Task: estimate the PBEsol+U+V result for CuVF8 [P-1] (element: Cu).
Answer: average Hubbard interaction ⟨U⟩ by the linear-response (LR) method 8.32 eV, linear-response inter-site V averaged over the ligands 1.33 eV and d character of the VBM (PBEsol+U+V) 2 %